Simulation summary

1. MgBiO3 in R-3: HSE06 hybrid DFT energy of formation -1.6 eV/atom